A C atom (bonded to 2 H, C and Ga; C-C 1.52 Å, C-Ga 2.03 Å) of intact adsorbed GaEt3 on hydroxyl-covered monoclinic ZrO2(-111) with a bridging OH density of 4.5 × 10¹⁴ cm⁻² (coverage 0.75 per nm²) was studied in r2SCAN ΔSCF on r2SCAN+rVV10 geometries (remark: not checked against measurements; a bond of the surface opens), where its C 1s BE shift from C bonded to 2 H, C and Ga in gaseous GaEt3 equals -1.14 eV, its initial-state contribution to the C 1s core-level shift relative to C bonded to 2 H, C and Ga in gas-phase GaEt3 equals 0.22 eV and its final-state (screening) part of the C 1s shift (relative to C bonded to 2 H, C and Ga in gaseous GaEt3) equals -1.36 eV.
Within all-electron r2SCAN ΔSCF on r2SCAN+rVV10 geometries, a C atom (bonded to 3 H and C) of gaseous propene (isolated molecule) is found to have a ΔBE(C 1s) vs. gas-phase CH4 (reference C bonded to 4 H) of 0.03 eV.
Within r2SCAN ΔSCF on r2SCAN+rVV10 geometries, a C atom (bonded to 3 H and N; one of 3 alike) of intact adsorbed AlH3(NMe3) on hydroxylated α-Al2O3(0001) slab carrying 15.3 bridging OH groups per square nanometer of surface (coverage 0.73 per nm²) (remark: not checked against measurements) is found to have a core-level C 1s binding-energy shift (relative to C bonded to 3 H and N in gaseous AlH3(NMe3)) of -1.26 eV, an initial-state part of the C 1s shift (relative to C bonded to 3 H and N in gaseous AlH3(NMe3)) of -0.59 eV and a final-state (screening) part of the C 1s shift (relative to C bonded to 3 H and N in gaseous AlH3(NMe3)) of -0.67 eV.
Within PBEsol ΔSCF on r2SCAN+rVV10 geometries, a C atom (in a molecule with no bond to the surface; bonded to 3 H and C; one of 2 alike) of intact adsorbed Hf(MeCp)2Me(OMe) on amorphous SiO2 surface at a coverage of 4.1 Si-CH3 groups per nm² (coverage 0.69 per nm²) (remark: not checked against measurements; one small patch, and a learned potential made the glass) is found to have a core-level C 1s binding-energy shift (relative to C bonded to 3 H and C in gaseous Hf(MeCp)2Me(OMe)) of -1.22 eV.
Within PBEsol ΔSCF on r2SCAN+rVV10 geometries, a C atom (bonded to 2 H and 2 C; one of 2 alike) of intact adsorbed BuSH on fluorinated monoclinic HfO2(-111) surface (18.3 F/nm²) (coverage 0.76 per nm²) (remark: not checked against measurements; the surface is metastable, as it has a lower form; a bond of the surface opens) is found to have a core-level C 1s binding-energy shift (relative to C bonded to 2 H and 2 C in gaseous BuSH, the lower in binding energy of 2 such) of -0.06 eV.
Within PBEsol ΔSCF on r2SCAN+rVV10 geometries, a C atom (bonded to H and 2 C, and to 3 W of the surface) of intact adsorbed Mo(C6H6)2 on clean W(110) surface (coverage 0.88 per nm²) (remark: not checked against measurements; partly dissociated, with a bond stretched by over 18%) is found to have a core-level C 1s binding-energy shift (relative to C bonded to H, 2 C and Mo in gaseous Mo(C6H6)2, after adding the adsorbate-free surface's work function) of -0.12 eV.
Within PBEsol ΔSCF on r2SCAN+rVV10 geometries, a C atom (in CH3; bonded to 3 H, and to Ga of the surface) of reacted AlMe2Cl (split into CH3AlCl (on Ga and O) and CH3 (on Ga)) on pristine (010) facet of β-phase Ga2O3 (coverage 0.73 per nm²) (remark: not checked against measurements; the surface is metastable, as it has a lower form; other products may be lower) is found to have a shift in C 1s binding energy from that of C bonded to 3 H and Al in gas-phase dimethylaluminum chloride (DMAC) of -0.79 eV.
A C atom (in C4H13N2Si; bonded to 3 H and N; one of 4 alike) of the adsorbed product of the step SiH(NMe2)3 → SiH(NMe2)2* + NMe2* on bare Ge(100), with buckled dimers (p(2×2)) (coverage 0.78 per nm²) was studied in r2SCAN ΔSCF on r2SCAN+rVV10 geometries (remark: not checked against measurements; the product may have lower forms), where its C 1s BE shift relative to C coordinated to 3 H and one N in tris(dimethylamino)silane (TDMAS) vapor equals -0.34 eV, its initial-state C 1s binding-energy shift vs. C bound to 3 H and N in gas-phase tris(dimethylamino)silane (TDMAS) equals 1.54 eV and its ΔEFS, final-state part of the C 1s CLS referenced to C bound to 3 H and N in gaseous HSi(NMe2)3 equals -1.88 eV.
A C atom (in C5H7O2; bonded to O and 2 C; one of 2 alike) of reacted acetylacetone (enol) (split into C5H7O2 (on La) and H (on O)) on bare hexagonal La2O3(0001) surface (coverage 0.83 per nm²) was studied in r2SCAN ΔSCF on r2SCAN+rVV10 geometries (remark: not checked against measurements; other products may be lower; a little less sure, as it converged slowly), where its ΔEB(C 1s) relative to C bonded to O and 2 C in the free Hacac molecule, C–O 1.25 Å, C–C 1.43–1.50 Å equals -1.18 eV and its final-state (screening) part of the C 1s shift (relative to C bonded to O and 2 C in gaseous Hacac, C-O 1.25 Å, C-C 1.43 to 1.50 Å) equals -1.42 eV.
A C atom (bonded to 3 H and Si; one of 3 alike) of intact adsorbed SiMe3(OMe) on bare C54-TiSi2(001) (coverage 0.64 per nm²) was studied in RPBE ΔSCF on r2SCAN+rVV10 geometries (remark: not checked against measurements; the thin slab distorts; the surface is metastable, as it has a lower form; at best metastable, as a reacted form is lower; a bond of the surface opens; the hole is probably overscreened in this small cell), where its core-level C 1s binding-energy shift (relative to C bonded to 3 H and Si in gaseous SiMe3(OMe), after adding the adsorbate-free surface's work function) equals -1.18 eV.
Within PBEsol ΔSCF on r2SCAN+rVV10 geometries, a C atom (in C2H6Al; bonded to 3 H and Al) of the adsorbed product of the step AlHMe2 → AlMe2* + H* on clean Mo(110) surface (coverage 0.89 per nm²) (remark: not checked against measurements; the product may have lower forms) is found to have a core-level C 1s binding-energy shift (relative to C bonded to 3 H and Al in gaseous AlHMe2, after adding the adsorbate-free surface's work function) of -1.61 eV.
A C atom (in C4H13N2Si; bonded to 3 H and N; one of 4 alike) of the adsorbed product of the step O-H* + SiH(NMe2)3 → O-SiH(NMe2)2* + HNMe2 on hydroxylated wurtzite ZnO(10-10) with 3.0 on-top OH, 3.0 μ-OH and 3.0 H2O per square nanometre (coverage 0.75 per nm²) was studied in HSE06 ΔSCF on r2SCAN+rVV10 geometries (remark: not checked against measurements; the product may have lower forms), where its C 1s BE shift relative to C coordinated to 3 H and one N in tris(dimethylamino)silane (TDMAS) vapor equals -0.63 eV.
Within HSE06 ΔSCF, a C atom (bonded to 1 C at 1.52 Å and 3 Si at 1.97 to 1.98 Å; 1.6 Å from the defect's centre; 5.9 Å into the 4H-SiC from the interface at the C face (000-1) of 4H-SiC) at a Si vacancy (charge +2; 6.4 Å into the 4H-SiC from the interface at the C face (000-1) of 4H-SiC) in a stack of SiO2 on the polar faces of 4H-SiC (remark: atoms' shifts narrowly missed their lab check; one small model of the interface; atoms move off their sites) is found to have a C 1s core-level shift relative to the mean binding energy inside defect-free 4H-SiC of 1.86 eV.
Within PBEsol ΔSCF on r2SCAN+rVV10 geometries, a C atom (bonded to 2 N, and to Co of the surface) of intact adsorbed 1,3-dimethylimidazol-2-ylidene on clean Co(0001) surface (coverage 1.19 per nm²) (remark: not checked against measurements) is found to have a core-level C 1s binding-energy shift (relative to C bonded to 2 N in gaseous IMe, after adding the adsorbate-free surface's work function) of 0.63 eV.
A C atom (bonded to 2 C and F) of intact adsorbed hexafluorobutadiene on pristine (0001) facet of β-phase Si3N4 (coverage 0.67 per nm²) was studied in HSE06 ΔSCF on r2SCAN+rVV10 geometries (remark: not checked against measurements; the surface is metastable, as it has a lower form; at best metastable, as a reacted form is lower; less sure, as electrons probably drifted into a level that the hole pulls down), where its shift in C 1s binding energy relative to the C with 2 C and F neighbours in gaseous C4F6 equals -0.29 eV.
A C atom (in C6H12NSi2; bonded to 3 H and Si; C-Si 1.86 Å) of reacted SiMe3(NHSiMe3) (split into C6H12NSi2 (on Ti) and 7 × H (on Ti)) on clean Ti(0001) surface (coverage 0.84 per nm²) was studied in PBEsol ΔSCF on r2SCAN+rVV10 geometries (remark: not checked against measurements; other products may be lower; the hole is probably overscreened in this small cell; a charge-transfer final state, so the main line may lie higher), where its core-level C 1s binding-energy shift (relative to C bonded to 3 H and Si in gaseous SiMe3(NHSiMe3), after adding the adsorbate-free surface's work function) equals -0.38 eV.
A C atom (in C6H14N; bonded to H, N and 2 C; one of 2 alike) of the adsorbed product of the step SiH3(NiPr2) → SiH3* + NiPr2* on clean TiN(100) (coverage 0.86 per nm²) was studied in RPBE ΔSCF on r2SCAN+rVV10 geometries (remark: not checked against measurements; the product may have lower forms; the hole is probably overscreened in this small cell), where its core-level C 1s binding-energy shift (relative to C bonded to H, N and 2 C in gaseous SiH3(NiPr2), after adding the adsorbate-free surface's work function) equals -2.36 eV.
A C atom (in C5H11O2; bonded to 3 H and C; one of 3 alike) of reacted tBuCOOH (turned into C5H11O2 (with H from the slab, on Si)) on Si0.5Ge0.5(100)-(2×1), with one H on each dimer atom (coverage 0.82 per nm²) was studied in HSE06 ΔSCF on r2SCAN+rVV10 geometries (remark: not checked against measurements; one random arrangement of the alloy; other products may be lower), where its core-level C 1s binding-energy shift (relative to C bonded to 3 H and C in gaseous tBuCOOH, a mean over 3 such atoms) equals -0.92 eV.
The Ti_Si-Si_C complex in 4H-SiC (#186) (4H polytype, charge 0, on the C site with 4 Si at 1.89 Å and the Si site with 4 C at 1.88 to 1.89 Å, atom: C with 3 Si at 1.85 to 1.87 Å and 1 Ti at 2.00 Å, 2.0 Å from the defect) was studied in r2SCAN ΔSCF (remark: such values missed their lab check), where its C 1s core-level shift relative to the same site in the perfect crystal equals -0.63 eV, its C 1s XPS chemical shift vs. the mean of all carbon sites in the defect-free crystal equals -0.65 eV, its initial-state contribution to the C 1s core-level shift relative to the same site in the perfect crystal equals -0.41 eV and its core-hole screening component of the carbon 1s XPS chemical shift vs. the same crystallographic site in the defect-free crystal equals -0.22 eV.
Within RPBE ΔSCF on r2SCAN+rVV10 geometries, a C atom (in C2H5; bonded to 2 H and C, and to 2 Cu of the surface) of the adsorbed product of the step ZnEt2 → ZnEt* + Et* on clean Cu(100) surface (coverage 0.99 per nm²) (remark: not checked against measurements; the product may have lower forms) is found to have a C 1s CLS (reference: C bonded to 3 H and C in gas-phase Et2Zn, work function φ of the adsorbate-free surface added) of -2.46 eV.
A C atom (bonded to 3 H and N; one of 4 alike) of intact adsorbed Hf(NEtMe)4 on clean Ru(0001) surface (coverage 0.63 per nm²) was studied in PBEsol ΔSCF on r2SCAN+rVV10 geometries (remark: not checked against measurements), where its core-level C 1s binding-energy shift (relative to C bonded to 3 H and N in gaseous Hf(NEtMe)4, a mean over 4 such atoms, after adding the adsorbate-free surface's work function) equals -0.31 eV.
Within HSE06 ΔSCF on r2SCAN+rVV10 geometries, a C atom (in C5H7O2; bonded to O and 2 C; one of 2 alike) of reacted acetylacetone (enol) (split into C5H7O2 (on Y) and H (on O)) on C-type (bixbyite) Y2O3(111) without adsorbates (coverage 0.52 per nm²) (remark: not checked against measurements; other products may be lower; less sure, as electrons probably drifted into a level that the hole pulls down) is found to have a ΔEB(C 1s) relative to C bonded to O and 2 C in the free Hacac molecule, C–O 1.25 Å, C–C 1.43–1.50 Å of -0.80 eV.
A C atom (bonded to H and 2 O, and to O of the surface) of intact adsorbed HCOOH on In2O3(111) (bixbyite, hydroxylated, bridging OH: 3.4 nm⁻²) (coverage 0.56 per nm²) was studied in r2SCAN ΔSCF on r2SCAN+rVV10 geometries (remark: not checked against measurements; at best metastable, as a reacted form is lower), where its C 1s BE relative to that of C coordinated to H and 2 O in HCOOH vapor equals -2.82 eV, its C 1s initial-state CLS relative to the C bonded to H and 2 O in the free HCOOH molecule equals -0.53 eV and its screening-induced part of the C 1s core-level shift relative to the C bonded to H and 2 O in free HCOOH molecules equals -2.29 eV.
A C atom (in C6MoO6; bonded to O and Mo, and to 3 Ta of the surface; one of 4 alike) of reacted Mo(CO)6 (split into C5MoO5 (on Ta) and CO (on Ta)) on bare θ-TaN(0001), ending in Ta (coverage 1.12 per nm²) was studied in r2SCAN ΔSCF on r2SCAN+rVV10 geometries (remark: not checked against measurements; the surface is metastable, as it has a lower form; other products may be lower), where its C 1s core-level shift (work function of the adsorbate-free surface added) with respect to C bound to O and Mo in gaseous molybdenum hexacarbonyl equals -3.83 eV, its initial-state part of the C 1s shift (relative to C bonded to O and Mo in gaseous hexacarbonylmolybdenum, after adding the adsorbate-free surface's work function) equals -0.20 eV and its final-state (screening) part of the C 1s shift (relative to C bonded to O and Mo in gaseous hexacarbonylmolybdenum, after adding the adsorbate-free surface's work function) equals -3.63 eV.